crystal; space group; case; method; remark; result
low-density amorphous structure of InGaZnO4 at 5.53 grams per cubic centimetre; -; "O atom (neighbours Zn at 1.91 Å (which has 4 O), Zn at 1.91 Å (4 O), In at 2.06 Å (4 O); H at 2.27 Å; 2.27 Å from the defect) at interstitial H (charge 0; as H on metal; nearest metals Zn at 1.7 Å, In at 2.4 Å, Zn at 2.7 Å, Zn at 3.0 Å and Zn at 3.8 Å)"; LAK on r2SCAN geometries; "a learned potential made the glass; the structure isn't a minimum in HSE06; this form is never the stable one in HSE06"; "s-orbital spin population in the atom's PAW sphere 0.006 electrons; spin-up minus spin-down p occupancy of the atom's PAW sphere 0.107 electrons"
fivefold site of ScF3(100); -; reaction Sc(CH3)2* + F* + Al(CH3)3(g) → Sc(CH3)3* + AlF(CH3)2(g) at a top Sc atom (originally bonded to 5 F), 1.62 nm² supercell; HSE06-D3(BJ)//r2SCAN+rVV10; not checked against measurements; reaction energy of ligand uptake 0.73 eV
molybdenum disilicide; -; [3-31]-oriented step edge on the (110) face, C11b structure, unreconstructed, one layer high, from the vicinal (4 3 -3) surface with terraces 7.9 Å wide; RPBE on rescaled PBEsol geometries; such dipoles came out smaller than the few measured ones; dipole moment per step-edge period μ_step (positive for a work function decrease) 0.019 D
In-Ga-Zn oxide (amorphous, 4:2:3 metal atomic ratio); -; "O atom (bonded to 1 In and 2 Zn; 3.23 Å from the defect) at an O vacancy holding one H (charge +1; as H on metal; the missing O was bonded to 2 In and 2 Zn; nearest metals Zn at 1.8 Å, Zn at 1.9 Å, In at 2.0 Å, In at 2.6 Å and In at 3.7 Å)"; r2SCAN meta-GGA; "not checked against measurements; a learned potential made the glass; without the cell's charged background, about 0.2 eV higher per unit of positive charge; with the core hole its sign may differ"; "initial-state contribution to the O 1s binding energy shift from the average over O atoms in the defect-free film -0.45 eV; O 1s BE shift (initial state only, same atom, defective minus pristine) 0.00 eV"
the reaction cyclo[C(CH2CH3)(O)CHCHCHCH]* → (EtCp)* + O* on Rh(111); -; -; RPBE//rev-vdW-DF2; -; E_a from the adsorbed reactant 0.55 eV
bimolecular gas-phase abstraction step CH3 + MoCl5 → CH3Cl + MoCl4; -; -; PBE0-D3(BJ)//ωB97X-D3(BJ); the same calculation in ωB97M-V missed its lab check on activation energies; 298 K activation enthalpy for the triplet channel measured from the separated-reactant asymptote -4.0 kJ mol⁻¹
amorphous Ga-Zn-O with Ga:Zn = 5:1; -; "O atom (bonded to 3 Ga; 2.73 Å from the defect) at an O vacancy holding one H (charge +1; as H on metal; the missing O was bonded to 3 Ga; nearest metals Ga at 1.8 Å, Ga at 2.0 Å, Ga at 2.0 Å, Zn at 3.2 Å and Ga at 3.4 Å)"; HSE06 on r2SCAN geometries; "such values missed their lab check; a learned potential made the glass; includes a lasting rearrangement of the glass"; ¹⁷O quadrupole coupling constant (C_Q) 5.83 MHz
CH3CHCH_ads → CH3CCH_ads + H_ads on aluminum-terminated RuAl(100); -; -; optB88-vdW//rev-vdW-DF2; the same calculation in rev-vdW-DF2 missed its lab check; E_a from the adsorbed reactant 1.12 eV
reaction Co(tmeda)Cl* + Al(CH3)2Cl2* → Co(tmeda)(CH3)Cl* + Al(CH3)Cl2* on Al/Co-terminated CoAl(110); -; tmeda: tetramethylethylenediamine; RPBE//rev-vdW-DF2; "this method puts whole depositions too far uphill; a bond is so stretched that an adsorbate may be little more than its pieces; a pose with a barely broken bond is lower"; reaction energy with each species adsorbed separately 0.88 eV
F-covered bixbyite In2O3(111) with 3.4 F atoms per nm²; -; reaction In* + F* + HI(g) → InI* + HF(g) at a top In atom (originally bonded to 3 O and 3 F), 1.78 nm² supercell; RPBE//r2SCAN+rVV10; not checked against measurements; reaction energy of ligand uptake -0.32 eV
cubic YAl2; Fd-3m; 0.2 atomic percent excess yttrium; RPBE + transition-state theory with r2SCAN vibrations; "the same calculation in r2SCAN missed its lab check on diffusion in compounds; a lower path may exist"; "E_a of the net-transport (non-tracer) diffusivity of Al at 300 °C 1.74 eV; log10 of the mass-transport (non-tracer) diffusion coefficient of Al in cm²/s at 100 °C -25.9; log10 of the mass-transport (non-tracer) diffusion coefficient of Al in cm²/s at 300 °C -17.7; log10 of the mass-transport (non-tracer) diffusion coefficient of Al in cm²/s at 400 °C -15.4"
CH2C(C)CCHCHC/Ru(0001) adsorption system; -; -; rev-vdW-DF2; -; "Bader net charge Q_ads -1.38 e; work function shift on adsorption at 1 adsorbate per 1.02 nm² -0.66 eV; highest harmonic wavenumber of the adsorbate 3115 cm⁻¹"
Au adatom on a freestanding InSe monolayer; -; -; HSE06 hybrid DFT; not checked against measurements; neutral defect formation energy referenced to fcc Au 2.13 eV
clean Ge(100)-p(2×2) with buckled dimers; -; "C atom (in C6H18HfN3; bonded to 3 H and N; one of 6 alike) of the adsorbed product of the step Hf(NMe2)4 → Hf(NMe2)3* + NMe2*, adsorbed at an areal density of 0.78/nm²"; PBEsol ΔSCF on r2SCAN+rVV10 geometries; "not checked against measurements; the product may have lower forms"; C 1s XPS chemical shift vs. C bonded to 3 H and one N in gaseous tetrakis(dimethylamido)hafnium -0.47 eV
amorphous TiO2 surface bearing 4.1 OH groups per nm²; -; "reaction [C2H3O2]* + Ru(tmm)(CO)3 → [C2H3O2]Ru(tmm)(CO)2* + CO (Ru(tmm)(CO)3 = tricarbonyl(trimethylenemethane)ruthenium) at a full inhibitor layer of acetic acid (bound by AcOH + OH* → C2H3O2* + H2O; 4.1 per nm²), 1.46 nm² supercell, gas pressure 10 Pa"; transition-state theory on optB88-vdW//r2SCAN+rVV10; "not checked against measurements; an unconfirmed saddle; one patch of a glass that a learned potential made; with estimated vibrations"; log10(k/s⁻¹) from the adsorbed state at 250 °C -5.0
a free-standing (10-10) film of 8 cation layers cut from wurtzite (P63mc) ZnO; -; bare; r2SCAN+rVV10; not checked against measurements; "average metal–oxygen bond distance for surface O bonded to 3 cations 1.89 Å; average Bader charge of 3-fold coordinated surface O -1.22 e; average metal–oxygen bond distance for surface O bonded to 4 cations 1.95 Å; average Bader charge of 4-fold coordinated surface O -1.25 e"